* Si, complex of a substitutional bismuth atom and a silicon interstitial, charge 0, spin 1/2, about Cs symmetry, nucleus: Bi with 5 Si at 2.53 to 3.06 Å, part of the defect and with the most spin: DD-PBE0 on HSE06 geometries (remark: the isotropic part lacks core polarization) isotropic ²⁰⁹Bi hyperfine coupling a -595 MHz, axial ²⁰⁹Bi hyperfine coupling b (A∥ = a + 2b) 402 MHz